DFT results

trigonal AlSiS3 in P-31m
functional: HSE06 hybrid DFT
highest zone-centre vibration of the computed cell: 520.3 cm⁻¹

CuHg2GaS4 in I-4
functional: HLE16
computed band gap: 1.06 eV